- rhombohedral KLaS2 (potassium lanthanum sulfide) in R-3m, #166, (11-20) slab, 10.6 Å film: DFT (PBEsol) calculated smallest direct gap 2.178 eV
- orthorhombic K3F2Br(100) surface in Immm, #71, 6.4 Å film: r2SCAN+SOC calculated smallest direct gap 3.807 eV
- trigonal TlSbTeO6(11-20) surface in P312, #149, 10.6 Å film: HISS calculated smallest direct gap 3.926 eV
- monoclinic Al2B2N3As(010) surface in Cm, #8, 5.3 Å film: HSE06 hybrid DFT calculated smallest direct gap 2.724 eV
- orthorhombic AuHS in Aem2, #39, ultrathin sheet, 2 layers: HSE06+D3 calculated smallest direct gap 3.043 eV
- monoclinic NaAgF2(100) surface in C2/m, #12, 5.4 Å film: HSE06 hybrid DFT calculated smallest direct gap 4.459 eV
- perovskite LuGaO3 in Pnma, (100) surface, 11.0 Å film: HISS calculated smallest direct gap 5.027 eV
- monoclinic ordered Hg0.4Zn0.6Se0.6Te0.4 in Cm, #8: N12-SX calculated smallest direct gap 0.783 eV